Simulation summary

Calculations on O-site P (P_{O}) in alpha-Al2O3 (R-3c, rhombohedral) (charge 0, spin 1/2, about C2 symmetry, nucleus: Al with 5 O at 1.79 to 2.14 Å and 1 P at 2.24 Å, 2.24 Å from the atom with the most spin, mean of 2 alike) with HSE06 (remark: the isotropic part lacks core polarization) yield an aluminum-27 A-tensor principal value closest to zero of 51.9 MHz, an intermediate-magnitude principal value of the ²⁷Al hyperfine tensor of 52.1 MHz and an aluminum-27 A-tensor principal value with the largest magnitude of 71.2 MHz.

With HSE06, we obtain for a vacancy of N next to interstitial H in wurtzite AlN (P63mc) (charge -1, spin 1/2, about C1 symmetry, nucleus: Al with 1 H at 1.65 Å and 3 N at 1.94 to 1.96 Å, 3.08 Å from the atom with the most spin, mean of 2 alike) (remark: the isotropic part lacks core polarization) an aluminum-27 A-tensor principal value closest to zero of 86.5 MHz, an intermediate-magnitude principal value of the ²⁷Al hyperfine tensor of 88.5 MHz and an aluminum-27 A-tensor principal value with the largest magnitude of 116 MHz.